DFT results

compound	system	theory	remark	intrinsic barrier from the adsorbed state [eV]	saddle-point energy relative to the separated reactants [eV]	energy barrier for the back reaction [eV]
Si(100)-(2×1), with one H on each dimer atom	etch step (*Ge)2(*SiH)SiF + HF(g) → (*Ge)(*SiH)SiF2 + *GeH (HF breaking the Si-Ge back bond; Ge in place of two of the site's Si neighbours), 1.18 nm² cell	HSE06-D3(BJ)//r2SCAN+rVV10	r2SCAN+rVV10 missed its lab check on barriers	1.62	1.31	1.84